DFT results

Task: estimate the r2SCAN result for Rh3Sc2Zn (space group P-3m1).
Answer: reflectance (450 nm) 41 %, reflectance (550 nm) 50 %, reflectance (633 nm) 55 % and reflectance (650 nm) 56 %

Task: estimate the r2SCAN result for Ge4Ni3Sc2 (space group Cmce).
Answer: reflectance (450 nm) 48 %, reflectance (550 nm) 48 %, reflectance (633 nm) 54 % and reflectance (650 nm) 55 %

Q: What does r2SCAN give for Cu8TeS5 (space group F-43m)?
A: The reflectance (450 nm) is 23 %, the reflectance (550 nm) is 15 %, the reflectance (633 nm) is 7 % and the reflectance (650 nm) is 7 %.

Q: What does r2SCAN give for Rh3Sc2Si3Zr (space group Amm2)?
A: The reflectance (450 nm) is 49 %, the reflectance (550 nm) is 47 %, the reflectance (633 nm) is 48 % and the reflectance (650 nm) is 48 %.